Computed values

Bi2SnSe2S (Imm2) by DFT (PBE) → density of states within about 0.4 eV of the Fermi energy 0.463 states/eV per atom
V2Co3Si4 (P-3m1), neutral missing cobalt atom (Va_Co) (next to 8 Si), 36-atom supercell by r2SCAN meta-GGA → density of states within about 0.4 eV of the Fermi energy 0.468 states/eV per atom
Ni2CoFe2 (Cm) by DFT (PBE) (remark: doubtful: the average over energy may be far from the value at the Fermi level itself, and can even change the other way) → density of states within about 0.4 eV of the Fermi energy 1.034 states/eV per atom
MoTa2CN2 (Amm2) by WC → density of states within about 0.4 eV of the Fermi energy 0.192 states/eV per atom
Si8Ge3C3Sn2 (P3m1) by DFT-LDA → density of states within about 0.4 eV of the Fermi energy 0.212 states/eV per atom
Ti3WO8 (Cmmm), neutral missing titanium atom (v_Ti) (site 1 of 2), 24-atom supercell by r2SCAN meta-GGA (remark: doubtful) → density of states within about 0.4 eV of the Fermi energy 0.000 states/eV per atom
Al2PN (P-4m2) by DFT (PBEsol) → density of states within about 0.4 eV of the Fermi energy 0.094 states/eV per atom, E_mix (ref. AlN and AlP, both F-43m) 274.0 meV per atom
monteponite (CdO) by PBEsol+D3(BJ) → density of states within about 0.4 eV of the Fermi energy 0.299 states/eV per atom
θ-CuAl2, neutral missing copper atom (v_Cu), 24-atom supercell by DFT-LDA → density of states within about 0.4 eV of the Fermi energy 0.356 states/eV per atom
Si5C3Ge2 (Cm) by optB86b-vdW → density of states within about 0.4 eV of the Fermi energy 0.117 states/eV per atom
hcp Mg, neutral interstitial hydrogen (H_i), 36-atom supercell by PBE+D3 → density of states within about 0.4 eV of the Fermi energy 0.317 states/eV per atom
MoNbSe2S2 (P3m1), neutral missing sulfur atom (v_S) (next to 3 Nb), 24-atom supercell by DFT (PBE) → density of states within about 0.4 eV of the Fermi energy 0.301 states/eV per atom